First-principles data

1. beta-Ga2O3 in C2/m: M06-2X theoretical max. energy gap near E$_F$ 8.184 eV, theoretical occupied-unoccupied gap 8.184 eV [measured: band gap 4.9 eV (monoclinic)]